First-principles data

We ran GGA-PBEsol on the band of the Si-O stretch of OH bonded to Hf and Si (mixed with the motion of the slab's own bonds; one mode per cell) at the reacting site before the step O-H* + (O)2HfCl2* → (O)3HfCl* + HCl (earlier: HfCl4 binds at O-H and loses Cl as HCl, then the grafted group loses Cl as HCl to another O-H) on amorphous SiO2 with 4.1 OH per nm² (1.5 nm² cell) (remark: not checked against measurements; one small patch, and a learned potential made the glass) and found that its infrared intensity (per cell, field normal to the surface) is 36 km/mol. We ran rev-vdW-DF2 on the band of the bend of NH bonded to two Si (the higher in wavenumber of 2 such; one mode per cell) at the reacting site before the step N-H* + Hf(NMe2)4 → N-Hf(NMe2)3* + HNMe2 on β-Si3N4(0001) with 6.0 NH2 and 6.0 NH per nm² (1.5 nm² cell) (remark: not checked against measurements) and found that its infrared intensity (per cell, field normal to the surface) is 13 km/mol. We ran GGA-PBEsol on the band of the Si-C stretch of CH3 bonded to Si (mixed with the wag of SiH2 bonded to C and Si; one mode per cell) at the reacting site after the step SiH3CH3(g) → SiH2CH3* + H* (at the two atoms of one dimer (bare Si and bare Si)) on Si(001)-2×1 surface without adsorbates (cell area 2.4 nm²) (remark: not checked against measurements; the product may have lower forms) and found that its infrared intensity (per cell, field normal to the surface) is 12 km/mol. We ran r²SCAN+rVV10 on the band of the scissor of SiH2 bonded to Ge and Si (one mode per cell) at the reacting site after the step Si2H6(g) → Si2H5* + H* (at two bonded surface atoms (bare Ge and bare Ge)) on Ge(110) covered with hydrogen except at the reacting site (cell area 1.4 nm²) (remark: not checked against measurements; this method's intensities are noisy on Si and Ge, and weak ones by twofold or more; the product may have lower forms) and found that its infrared intensity (per cell, field normal to the surface) is 7.3 km/mol. We ran GGA-PBEsol on the band of the Hf-F stretch of F bonded to two Hf (mixed with the skeletal bend at Hf bonded to four F and three O; 2 modes per cell) on amorphous HfO<sub>2</sub> surface with 6.7 fluorine atoms per square nanometer (cell area 1.2 nm²) (remark: not checked against measurements; one small patch, and a learned potential made the glass; less sure, as it couples to atoms that were held) and found that its infrared intensity (per cell, field normal to the surface) is 35 km/mol. When the band of the C-H stretch of CH bonded to two C and Hf (the higher in wavenumber of 2 such; 4 modes per cell) at the reacting site after the step O-H* + Hf(MeCp)2Me(OMe) → O-Hf(MeCp)2(OMe)* + CH4 on hydroxylated α-Al2O3(0001), with 15.3 bridging OH per nm² (1.4 nm² cell) is calculated with GGA-PBEsol (remark: not checked against measurements; the product may have lower forms; rough, from few k-points), the infrared intensity (per cell, summed over both in-plane directions) is 95 km/mol. When the band of the skeletal bend at N bonded to two C and Hf (mixed with the rock of CH3 bonded to C; antisymmetric Hf-N stretch of N bonded to two C and Hf; one mode per cell) at the reacting site after the step N-H* + Hf(NEtMe)4 → N-Hf(NEtMe)3* + HNEtMe on AlN(10-10) fully covered with Al–NH<sub>2</sub> and N–H groups (one adsorbate per top-layer Al or N) (cell area 0.9 nm²) is calculated with rev-vdW-DF2 (remark: not checked against measurements; the product may have lower forms), the infrared intensity (per cell, field normal to the surface) is 0.7 km/mol. When the band of the Si-H stretch of SiH3 bonded to Si (the lower in wavenumber of 2 such; one mode per cell) at the reacting site after the step Si2H6(g) → Si2H5* + H* (at the two atoms of one dimer (bare Si and bare Si)) on clean Si0.25Ge0.75(001)-2×1 (cell area 2.5 nm²) is calculated with GGA-PBEsol (remark: not checked against measurements; the product may have lower forms; rough, from few k-points), the infrared intensity (per cell, summed over both in-plane directions) is 1200 km/mol. We ran GGA-PBEsol on the band of the O-H stretch of hydrogen-bonded OH bonded to Si (one mode per cell) at the reacting site after the step O-H* + SiMe3(NMe2) → O-SiMe3* + HNMe2 on fully OH-covered Si-face 4H-SiC(0001) surface (one OH on each surface Si) (cell area 1.0 nm²) (remark: not checked against measurements; an idealized termination; the product may have lower forms) and found that its infrared intensity (per cell, field normal to the surface) is 86 km/mol. We ran r²SCAN+rVV10 on the band of the bend of NH bonded to three Ti (the highest in wavenumber of 3 such; 3 modes per cell) on TiN(111), with a full layer of NH in the places of the next N (cell area 0.9 nm²) (remark: not checked against measurements; an idealized termination) and found that its infrared intensity (per cell, field normal to the surface) is 0.0 km/mol. We ran rev-vdW-DF2 on the band of the Hf-Cl stretch of Cl bonded to Hf (one mode per cell) at the reacting site after the step HfCl4 → HfCl3* + Cl* on bare Ru(0001) (1.0 nm² cell) (remark: not checked against measurements; the product may have lower forms) and found that its infrared intensity (per cell, field normal to the surface) is 19 km/mol.